Computed values

| Crystal | Space group | System | Method | Largest persistent d-electron local moment in the paramagnet [μB] | Maximum short-time (τ = 0) d-shell moment [μB] |
|---|---|---|---|---|---|
| iron aluminum germanide (Fe6AlGe) | P-6m2, #187 | neutral Al-on-Fe antisite defect (site 2 of 2), 24-atom supercell | PBEsol+DMFT | 1.588 | 2.237 |
| NbCrN | P4/nmm | Hf substituting for Nb, 1 in 8 | PBEsol+DMFT | 0.132 | 1.929 |